First-principles data

[hybrid DFT (HSE06)] ordered Hf0.5Zr0.5O2 (space group Pc), (Ta_Hf + C_O) complex, polar orthorhombic phase, Hf and Zr in alternate (001) planes, charge 0, spin 1/2, on the O site with 2 Hf and 1 Zr at a mean 2.11 Å, about C1 symmetry, nucleus: Ta with 1 C at 1.97 Å and 6 O at 2.04 to 2.26 Å, part of the defect, 1.97 Å from the atom with the most spin (remark: transition-metal guests' couplings missed their lab check; this charge is never the stable one; the orbital term is left out, and may be large; the isotropic part lacks core polarization; in a test radical the isotropic part was over 25% off the all-electron value): A_dip(¹⁸¹Ta) (A∥ = A_iso + 2A_dip) = -11.0 MHz